Computed values

| compound | symmetry | system | functional | remark | result |
|---|---|---|---|---|---|
| Ti2PtNiAl2 | P-6m2 | - | r2SCAN+SOC | - | near-Fermi-level density of states (DOS, window half-width ≈ 0.4 eV) 0.756 states/eV per atom |
| NiAs-type aluminum arsenide | P63/mmc | Re_Al center, 1 in 36 | HSE06 | doubtful | near-Fermi-level density of states (DOS, window half-width ≈ 0.4 eV) 0.207 states/eV per atom |
| C38-type manganese aluminum germanide | - | Co_Al center, 1 in 8 | HSEsol | - | near-Fermi-level density of states (DOS, window half-width ≈ 0.4 eV) 0.289 states/eV per atom; spin polarization ratio near the Fermi energy -20.93 %; M_tot per cell 27.77 μB; largest on-site spin moment 3.531 μB |
| tetragonal TiMoN | P4/nmm | W_Mo center, 1 in 8 | PBEsol | - | near-Fermi-level density of states (DOS, window half-width ≈ 0.4 eV) 0.576 states/eV per atom |
| monoclinic ScPdNiSi3 | C2/m | In_Pd center, 1 in 8 | PBEsol | - | near-Fermi-level density of states (DOS, window half-width ≈ 0.4 eV) 0.365 states/eV per atom |
| LaAl2C2 | P-3m1 | - | PBEsol | - | near-Fermi-level density of states (DOS, window half-width ≈ 0.4 eV) 0.240 states/eV per atom |
| trigonal Ti9InGa2N3 | P-3m1 | - | PBEsol | - | near-Fermi-level density of states (DOS, window half-width ≈ 0.4 eV) 1.069 states/eV per atom |
| tetragonal CrCo2Ga | P4/mmm | Va_Cr (q = 0) center, 32-atom cell | HSE06 | - | near-Fermi-level density of states (DOS, window half-width ≈ 0.4 eV) 0.477 states/eV per atom |
| hexagonal ditungsten nitride | P63/mmc | S_N center, 1 in 8 | PBEsol | - | near-Fermi-level density of states (DOS, window half-width ≈ 0.4 eV) 0.567 states/eV per atom |
| PtTe | R-3m | - | HISS | - | near-Fermi-level density of states (DOS, window half-width ≈ 0.4 eV) 0.348 states/eV per atom |
| Zr3Pt2PdAlIn2 | Amm2 | - | r2SCAN+rVV10 | - | near-Fermi-level density of states (DOS, window half-width ≈ 0.4 eV) 0.362 states/eV per atom |
| cubic Ba2YbReO6 | Fm-3m | Va_O (q = 0) center, 40-atom cell | PBEsol | - | near-Fermi-level density of states (DOS, window half-width ≈ 0.4 eV) 0.908 states/eV per atom |
| orthorhombic Ir4Cu3Pd | C222 | - | HSE06 | - | near-Fermi-level density of states (DOS, window half-width ≈ 0.4 eV) 0.564 states/eV per atom; polycrystalline shear modulus in the Voigt-Reuss-Hill approximation 101.9 GPa; modulus of elasticity (Hill average) 270.7 GPa; highest Γ-point phonon frequency of the simulation cell 244.7 1/cm; IrCu–IrPd mixing energy (I41/amd endmembers as reference) -24.17 meV per atom; νH 0.328 |
| Zr5Ir3 | P63/mcm | Au substituting for Ir, 16.7% Au | r2SCAN+SOC | - | near-Fermi-level density of states (DOS, window half-width ≈ 0.4 eV) 0.845 states/eV per atom |
| cubic Pt7Ag | Fm-3m | - | TASK | - | near-Fermi-level density of states (DOS, window half-width ≈ 0.4 eV) 1.086 states/eV per atom |
| Pt2CuAl | P4/mmm | Sn substituting for Pt, 1 in 16 | PBEsol | - | near-Fermi-level density of states (DOS, window half-width ≈ 0.4 eV) 0.284 states/eV per atom |